HSE run on KLiMg3O4 in Cm, No. 8 (remark: doubtful: the result may have an error that comes from the set-up or the analysis) finished: mean distance from the Mg site to its first shell of neighbours = 1.972 Å
GGA-PBEsol run on PbMgSSe in Cm finished: mean distance from the Mg site to its first shell of neighbours = 2.685 Å
GGA-PBEsol run on Sr2MgGeN in P21/m, No. 11 finished: mean distance from the Mg site to its first shell of neighbours = 2.054 Å